6-atom Pd nanocluster on the clean (10-10) face of wurtzite-type ZnO, lowest-energy 3D or upright configuration by r2SCAN+rVV10 → closest Pd···Pd contact within the cluster 2.53 Å, d<sub>min</sub>(O_surf) 2.09 Å, cluster charge by Bader (QTAIM) partitioning 0.20 e, Hirshfeld-partitioned net spin moment on the supported cluster 0.0 μ_B, cluster adhesion energy referenced to the unrelaxed gas-phase cluster in its supported shape (positive means bound) 7.21 eV